DFT results

According to RPBE//r2SCAN+rVV10, I-substituted H/4H-SiC(000-1) (one H atop each outermost C, 6.1 H per nm² replaced) (0.98 nm² cell) (remark: on the hexagonally stacked one of this polytype's two terraces; r2SCAN+rVV10 missed its lab check on level shifts) has a shift of the vacuum level from the unmodified surface (against the potential deep in the slab) of 1.22 eV.

According to PBE0-D3(BJ) on r2SCAN+rVV10 geometries, the reaction Si-C + HCl → Si-Cl + H-C of one molecule with one Si-C bond in hydrogenated amorphous silicon carbide (a-SiC:H, 42 at.% H, Si40C44H60 cell) (at one 1.89 Å bond picked for a low product, with the attacked Si bonded to 4 C, and the leaving C to 1 H and 3 Si at angles of 84°, 113° and 116° to the bond) (remark: the glass is a bond-switching model) has a computed gap of the cell at Γ (before the molecule comes) of 4.57 eV, a computed gap of the cell at Γ (with the molecule beside it, before it reacts) of 4.55 eV, a computed gap of the cell at Γ (at the transition state) of 4.52 eV and a computed gap of the cell at Γ (in the product) of 4.63 eV.

At the RPBE//rev-vdW-DF2 level, H loss from adsorbed CH3CHCH2 to give CH2CHCH2* and H* on the Al/Rh termination of RhAl(110) after preadsorption of 5.9 Al(CH3)/nm² (1.01 nm² cell) (remark: the surface itself rearranges; an adsorbed state may be short-lived; the layer rearranges into a higher form than its reference, and a lower one may exist) shows a reverse activation barrier from the separately adsorbed products of 1.58 eV.

At the optB88-vdW on rev-vdW-DF2 geometries level, an ordered monolayer of the thiol C6H5F9S (R-SH → RS* + ½ H2, R = 1H,1H,2H,2H-perfluorohexyl) on bare Ru(0001) (remark: not checked against measurements; a small difference, which magnifies errors) shows a reaction energy per added molecule (on going from 2.27 to 2.65 per nm², negative if favourable) of -3.4 eV and a reaction energy per added molecule (on going from 2.65 to 3.17 per nm², negative if favourable) of -2.7 eV.